DFT results

HSE06+SOC run on junction between SiGe (56.25% Ge) and Ge on a (001) Si₀.₂₅Ge₀.₇₅ substrate finished: conduction band offset of Ge with respect to Si₀.₄₃₇₅Ge₀.₅₆₂₅ = 0.228 eV, valence band offset of Si₀.₄₃₇₅Ge₀.₅₆₂₅ with respect to Ge = -0.378 eV, computed band gap Eg of Si₀.₄₃₇₅Ge₀.₅₆₂₅ = 0.855 eV, computed band gap Eg of Ge = 0.704 eV
a dielectric-dependent hybrid+SOC run on junction between La₀.₅Y₀.₅Al₀.₂₅Sc₀.₇₅O₃ and BiScO₃ on a (001) La₀.₅Y₀.₅Al₀.₂₅Sc₀.₇₅O₃ substrate (remark: this method failed a lab check: barrier for electrons) finished: conduction band offset of BiScO₃ with respect to La₀.₅Y₀.₅Al₀.₂₅Sc₀.₇₅O₃ = -1.823 eV
HSE06+SOC run on In0.4375Ga0.5625Sb/In0.4375Al0.5625Sb on In0.4375Al0.5625Sb(001) finished: conduction band offset of In₀.₄₃₇₅Al₀.₅₆₂₅Sb with respect to In₀.₄₃₇₅Ga₀.₅₆₂₅Sb = 0.660 eV, valence band offset of In₀.₄₃₇₅Ga₀.₅₆₂₅Sb with respect to In₀.₄₃₇₅Al₀.₅₆₂₅Sb = 0.277 eV, computed band gap Eg of In₀.₄₃₇₅Ga₀.₅₆₂₅Sb = 0.180 eV, computed band gap Eg of In₀.₄₃₇₅Al₀.₅₆₂₅Sb = 1.117 eV
HSE06+SOC run on InAs/Al0.4375Ga0.5625Sb on GaSb(001) finished: conduction band offset of Al₀.₄₃₇₅Ga₀.₅₆₂₅Sb with respect to InAs = 1.258 eV, valence band offset of InAs with respect to Al₀.₄₃₇₅Ga₀.₅₆₂₅Sb = -0.401 eV, computed band gap Eg of InAs = 0.263 eV, computed band gap Eg of Al₀.₄₃₇₅Ga₀.₅₆₂₅Sb = 1.120 eV